r2SCAN+rVV10 predicts that the band of the O-H stretch of OH bonded to Si (one mode per cell) at the reacting site after the step O-H* + SiH2I2 → O-SiH2I* + HI on alpha-cristobalite SiO2 (101) surface carrying 4.9 × 10¹⁴ single silanols/cm² (1.6 nm² cell) (remark: such values missed their lab check in r2SCAN+rVV10; the product may have lower forms) has a harmonic wavenumber of 3839 cm-1, an anharmonic wavenumber (Morse estimate) of 3654 cm-1 and a harmonic wavenumber with D in place of H of 2796 cm-1.